First-principles data

[DFT-PBEsol] gold silver fluoride (AuAgF6) (R-3, no. 148), Cd at the Au position, 1 in 4: n at 193 nm = 1.025
[DFT-PBEsol] Al6AsP5 (R3, no. 146) (remark: doubtful): n at 193 nm = 1.222
[DFT (LDA)] W4Ta7Mo5 (P-43m) (remark: doubtful): n at 193 nm = 0.940
[DFT-r2SCAN] indium gallium sulfide (InGaS2) (I4/mcm, no. 140): n at 193 nm = 1.829, optical constant k at λ = 193 nm = 1.760
[DFT-r2SCAN] Ge4SeTeS2 (Pm, no. 6): n at 193 nm = 1.356, optical constant k at λ = 193 nm = 2.030
[DFT-PBEsol] Ru5Pt3Al8 (Pm-3m): n at 193 nm = 2.486, optical constant k at λ = 193 nm = 1.456
[DFT-HSE06] Lu4Te3O4 (C2/m, no. 12): n at 193 nm = 2.256, optical constant k at λ = 193 nm = 1.631
[DFT-PBEsol] intermetallic SrAu4In (F-43m, no. 216) (remark: doubtful: two programs disagree under PBEsol): n at 193 nm = 1.366
[DFT-HSE06] yttrium copper molybdenum oxide (YCuMo2O8) (P-1, no. 2): n at 193 nm = 2.062, optical constant k at λ = 193 nm = 1.442
[DFT-PBEsol] HgTe (F-43m), Sb substituting for Hg, 25% Sb (remark: doubtful): n at 193 nm = 1.187
[DFT-PBEsol] Li2RhGa (F-43m) (remark: doubtful: two programs disagree under PBEsol): n at 193 nm = 1.192